First-principles data

Compound	Functional	Result
Al(OH) + H3C–SiH3 insertion reaction	CCSD(T) at the basis limit	E(TS) − E(separated reactants) for insertion 176.84 kJ/mol; ΔE of reaction -68.50 kJ/mol; singlet-triplet energy difference of the attacking reactant 295.92 kJ/mol
the insertion of Al(OH) into H3Si-SiH3	CCSD(T) at the basis limit	E(TS) − E(separated reactants) for insertion 141.80 kJ/mol; ΔE of reaction -64.97 kJ/mol; singlet-triplet energy difference of the attacking reactant 295.92 kJ/mol
SiH2 + H3C–SiH3 insertion reaction	OrbMol (a learned potential, on PBE0 structures)	E(TS) − E(separated reactants) for insertion 36.41 kJ/mol; singlet-triplet energy difference of the attacking reactant 95.86 kJ/mol
the insertion of Ga(NH2) into H3C-SiH3	OrbMol (a learned potential, on PBE0 structures)	E(TS) − E(separated reactants) for insertion 180.84 kJ/mol; ΔE of reaction -34.64 kJ/mol
AlH + H3Sn–OH insertion reaction	HSE06 (PySCF)	E(TS) − E(separated reactants) for insertion -45.46 kJ/mol; ΔE of reaction -280.84 kJ/mol
Ga(NH2) + H3Si–SiH3 insertion reaction	MP2 (PySCF)	E(TS) − E(separated reactants) for insertion 134.76 kJ/mol; ΔE of reaction -63.16 kJ/mol
GeH2 + H3Si–GeH3 insertion reaction	CCSD(T) at the basis limit	E(TS) − E(separated reactants) for insertion 11.43 kJ/mol; ΔE of reaction -182.35 kJ/mol; singlet-triplet energy difference of the attacking reactant 112.28 kJ/mol
Ga(CH3) + H3Si–SiH3 insertion reaction	ωB97M-V (PySCF, def2-TZVPD)	E(TS) − E(separated reactants) for insertion 96.32 kJ/mol; ΔE of reaction -84.67 kJ/mol; singlet-triplet energy difference of the attacking reactant 223.85 kJ/mol